Computed values

1. Mg4AuGaSi (P4/mmm): DFT (r2SCAN) median-to-maximum ratio of the plasma frequencies along the three principal axes 1, solar absorption efficiency of a flat surface 37 %, light transmittance τv of a layer of thickness 10 nm under daylight illumination 18 %, −ε1/ε2 at 300 nm 1.13, reflectance at 300 nm 68 %, difference in %R between polarizations (λ = 300 nm) 8 points
2. Li7MgCu4Ge4 (P-43m): DFT (PBEsol) cell volume per atom 13.1 Å3/atom